crystal, symmetry, case, theory, remark, WF [eV]
perovskite OsNaO3(100) surface, -, 8.0 Å thick film, vdW-DF-cx, -, 4.58
Nb2Ta2C3, -, "(11-20) surface slab, thickness: approx. 8 Å, indexing: ordered cell, substitution: Ti for outermost Ta", HSE06, -, 3.30
Ga2Pt2Ba(100) surface, P4/nmm, 4.4 Å thick film, r2SCAN, doubtful, 3.12
Ni4YbAs2(001) surface, P42/mnm, 7.4 Å thick film, HSE06, -, 4.36
CaSr2Ba3(100) surface, Cmmm, 16.6 Å thick film, r2SCAN+SOC, -, 2.46
Ti4PtZn, P4/mmm, "(110) surface, 8.8 Å film", r2SCAN, -, 4.23
Nb2Ru, P-3m1, "(11-20) surface, 4.5 Å film", r2SCAN, -, 4.32
CuAuZr, -, "(100) surface slab, slab thickness of about 8 Å", HSE06, -, 3.85
NaCl-type PuTe(110) surface, -, 10.9 Å thick film, PBEsol+SOC, -, 3.08
PdYBC, -, "(100) surface slab, thickness: approx. 9 Å, indexing: ordered cell, substitution: Rh for outermost Pd", OFR2, -, 3.80
V5Si(010) surface, Cmmm, 6.1 Å thick film, optB88-vdW, -, 4.74
Mo3Ta2Ti(110) surface, P4/mmm, 6.7 Å thick film, PBEsol, -, 4.75